Q: What does r2SCAN+D3(BJ) give for BiSbBr6 (C2) (remark: doubtful: it includes the strain energy of another functional's geometry)?
A: The energy of mixing from BiBr3 and SbBr3 in the C2/m structure is 0.338 meV/atom.